compound; case; functional; remark; work function difference (coated minus uncoated) [eV]
bare Cu(111) surface; ordered monolayer of the sulfonic acid C10H5F17O3S (R-SO3H → RSO3* + ½ H2, R = 1H,1H,2H,2H-perfluorodecyl), 2.6 molecules/nm², 1 per cell; rev-vdW-DF2; "this kind of calculation missed its lab check; such changes were mostly too negative"; -0.28